[r2SCAN+rVV10] α-cristobalite SiO2(101) with 4.9 single silanols per nm², reaction La-O-H* + Sn(NMe2)4 → La-O-Sn(NMe2)3* + HNMe2 (next cycle's ligand exchange; following O-H* + LaCp3 → O-La(C5H5)2* + CpH and then O-La(C5H5)2* + H2O → O-La(C5H5)(OH)* + CpH and then O-La(C5H5)(OH)* + H2O → O-La(OH)2* + CpH; the grafted La is bonded to two O and two OH of the surface), 1.63 nm² cell (remark: the reference surface relaxed to a lower form; the starting fragment isn't quite the equation's; charges from the smooth valence density): Bader charge on the reacting O atom in the transition state = -1.32 e, Bader charge on the reacting H atom in the transition state = 0.59 e, Bader charge on the reacting Sn atom in the transition state = 2.05 e, Bader charge on the reacting N atom in the transition state = -1.26 e
[HSE06] HfO2 (space group Pca21), In on Hf's site, charge +1, spin 1, about C1 symmetry, nucleus: In with 7 O at 2.06 to 2.44 Å, part of the defect, 2.33 Å from the atom with the most spin (remark: a lower, rearranged state exists; the electron may be partly the host's own; the isotropic part lacks core polarization): smallest-magnitude principal value of the ¹¹⁵In hyperfine tensor = -82.6 MHz, A(¹¹⁵In) principal value (second largest in magnitude) = -85.5 MHz, ¹¹⁵In hyperfine A-tensor eigenvalue with the largest absolute value = -86.2 MHz